We ran GLLB-SC on trigonal ZrGeTi2O8 in P3, No. 143 (8 GPa) and found that its calculated E_gap is 7.10 eV. When trigonal MgZnPI in P3m1, No. 156 (biaxial ε_∥ = -0.8%, (0001) plane) is calculated with hybrid DFT (HSE06), the calculated E_gap is 1.76 eV. We ran DFT (PBE) on orthorhombic titanium nickel silicide TiNiSi4 in Amm2, No. 38 (2 GPa) and found that its calculated E_gap is 0.00 eV. We ran HSEsol on anatase-type ZrO2 in I41/amd (on the lattice of SnO2) and found that its calculated E_gap is 5.40 eV. In experiments on ZrO2 (phase not stated), the band gap is 5.8 eV (gate oxide).